According to r²SCAN, Ta interstitial in a-TaN (inserted into the largest voids, then relaxed, average over sites) (remark: this method missed its lab check; a learned potential made the glass; other atoms move most in some hops; an estimate, as the glass settled further at some sites; single hops understate the barrier to diffusion) has a saddle-point energy of the lowest-barrier hop relative to bulk Ta of 2.33 eV.

According to RPBE on r²SCAN geometries, an extra La atom in amorphous Ta36Si14N50 (relaxed from the largest voids, mean over sites) (remark: the same calculation in r2SCAN missed its lab check; a learned potential made the glass; other atoms move most in some hops; the glass settled further at some sites; an estimate, as the glass settled further at some sites; single hops understate the barrier to diffusion) has a saddle-point energy of the lowest-barrier hop relative to bulk La of 1.90 eV.

At the PBEsol on r²SCAN geometries level, Hf interstitial in a-TiN (inserted into the largest voids, then relaxed, average over sites) (remark: the same calculation in r2SCAN missed its lab check; a learned potential made the glass; an estimate, as the glass settled further at some sites; single hops understate the barrier to diffusion) shows a saddle-point energy of the lowest-barrier hop relative to bulk Hf of 0.16 eV.

According to r²SCAN, Sn interstitial in a-Ta50C25N25 (inserted into the largest voids, then relaxed, average over sites) (remark: this method missed its lab check; a learned potential made the glass; other atoms move most in some hops; a lower path may be missing; an estimate, as the glass settled further at some sites; the glass settled further at some sites; single hops understate the barrier to diffusion) has a saddle-point energy of the lowest-barrier hop relative to bulk Sn of 4.23 eV.

According to RPBE on r²SCAN geometries, Rh interstitial in a-Ta2N (inserted into the largest voids, then relaxed, average over sites) (remark: the same calculation in r2SCAN missed its lab check; a learned potential made the glass; other atoms move most in some hops; an estimate, as the glass settled further at some sites; single hops understate the barrier to diffusion) has a saddle-point energy of the lowest-barrier hop relative to bulk Rh of 1.05 eV.

According to PBEsol on r²SCAN geometries, In interstitial in a-NbN (inserted into the largest voids, then relaxed, average over sites) (remark: the same calculation in r2SCAN missed its lab check; a learned potential made the glass; other atoms move most in some hops; an estimate, as the glass settled further at some sites; the glass settled further at some sites; single hops understate the barrier to diffusion) has a saddle-point energy of the lowest-barrier hop relative to bulk In of 3.38 eV.

According to RPBE on r²SCAN geometries, Ni interstitial in a-Ni50Ta50 (inserted into the largest voids, then relaxed, average over sites) (remark: not checked against measurements; a learned potential made the glass; other atoms move most in some hops) has a saddle-point energy of the lowest-barrier hop relative to bulk Ni of 1.21 eV.

According to RPBE on r²SCAN geometries, K interstitial in a-W2C (inserted into the largest voids, then relaxed, average over sites) (remark: the same calculation in r2SCAN missed its lab check; a learned potential made the glass; an estimate, as the glass settled further at some sites; other atoms move most in some hops; single hops understate the barrier to diffusion) has a saddle-point energy of the lowest-barrier hop relative to bulk K of 8.87 eV.